First-principles data

When an ordered alloy with Ir on 1 of 8 Ti sites in TiN in Fm-3m (neutral Ti7IrN8 cell of symmetry Fm-3m, in tension along [100], other stresses relaxed) is calculated with r²SCAN, the true tensile stress at 27.5% strain is 24.1 GPa.
When Ni in Fm-3m, No. 225 (tensile axis ∥ [100], all other σij = 0) is calculated with RPBE (remark: past the first instability in PBEsol), the true tensile stress at 30% strain is 31.9 GPa, the true tensile stress at 32.5% strain is 32.4 GPa, the true tensile stress at 35% strain is 32.7 GPa, the true tensile stress at 37.5% strain is 32.6 GPa, the true tensile stress at 40% strain is 32.2 GPa and the true tensile stress at 42.5% strain is 31.6 GPa.
When an ordered alloy with Bi on 1 of 8 As sites in GaAs in F-43m (neutral Ga8As7Bi cell of symmetry F-43m, in tension along [111], other stresses relaxed) is calculated with RPBE, the true tensile stress at 13.6% strain is 8.25 GPa, the true tensile stress at 15% strain is 8.19 GPa and the true tensile stress at 17.5% strain is 6.37 GPa.
When an ordered alloy with Rh substituting for 1 of 16 Mo atoms in Mo in Im-3m, No. 229 (uncharged Mo15Rh ordered cell, symmetry Pm-3m, pulled along [100] under uniaxial stress) is calculated with r²SCAN, the true tensile stress at 1% strain is 3.52 GPa, the true tensile stress at 2.5% strain is 8.39 GPa, the true tensile stress at 5% strain is 15.5 GPa, the true tensile stress at 7.5% strain is 20.7 GPa, the true tensile stress at 10% strain is 24.3 GPa and the true tensile stress at 11.2% strain is 25.0 GPa.
When NiAl in Pm-3m, No. 221 (tensile axis ∥ [221], all other σij = 0) is calculated with RPBE (remark: past the first instability in r2SCAN), the true tensile stress at 25% strain is 18.8 GPa.
When an ordered alloy with Be on 1 of 8 In sites in InP in F-43m (neutral In7BeP8 cell of symmetry F-43m, in tension along [111], other stresses relaxed) is calculated with RPBE, the true tensile stress at 10% strain is 6.15 GPa, the true tensile stress at 11.2% strain is 6.50 GPa, the true tensile stress at 12.5% strain is 6.96 GPa, the true tensile stress at 15% strain is 7.79 GPa, the true tensile stress at 17.5% strain is 8.09 GPa and the true tensile stress at 18.8% strain is 8.00 GPa.
We ran r²SCAN on ZrN in Fm-3m, No. 225 (uniaxial strain ⊥ (100), zero transverse strain) (remark: past the first instability in r2SCAN) and found that its true tensile stress at 12% strain is 32.6 GPa, its true tensile stress at 15% strain is 32.7 GPa and its true tensile stress at 18% strain is 31.5 GPa.
When BeSe in F-43m, No. 216 (tensile axis ∥ [110], all other σij = 0) is calculated with GGA-PBEsol, the true tensile stress at 30% strain is 15.7 GPa and the true tensile stress at 32.5% strain is 15.5 GPa.
We ran r²SCAN on an ordered alloy with Os substituting for 1 of 16 Cu atoms in Cu in Fm-3m, No. 225 (neutral Im-3m Cu15Os cell, [110] uniaxial tensile loading, all other stresses relaxed to zero) (remark: run without spin, though a magnetic state lies lower at the highest stress) and found that its true tensile stress at 1% strain is 1.43 GPa, its true tensile stress at 2.5% strain is 3.12 GPa, its true tensile stress at 5% strain is 4.80 GPa, its true tensile stress at 6.2% strain is 5.08 GPa, its true tensile stress at 6.7% strain is 5.11 GPa and its true tensile stress at 7.5% strain is 5.03 GPa.
We ran r²SCAN on an ordered alloy with V substituting for 1 of 16 W atoms in W in Im-3m, No. 229 (uncharged W15V ordered cell, symmetry Pm-3m, pulled along [100] under uniaxial stress) and found that its true tensile stress at 1% strain is 4.50 GPa, its true tensile stress at 2.5% strain is 10.6 GPa, its true tensile stress at 5% strain is 18.8 GPa, its true tensile stress at 7.5% strain is 25.2 GPa, its true tensile stress at 10% strain is 29.5 GPa and its true tensile stress at 12.5% strain is 31.5 GPa.
We ran GGA-PBEsol on SnO2 in P42/mnm, No. 136 (rutile-type structure, uniaxial tension along [001], other stresses relaxed) (remark: past the first instability in r2SCAN) and found that its true tensile stress at 37.5% strain is 32.2 GPa.
When SnS2 in P-3m1 (1T polytype, in tension along [2-1-10], other stresses relaxed) is calculated with optB88-vdW, the true tensile stress at 15% strain is 8.75 GPa.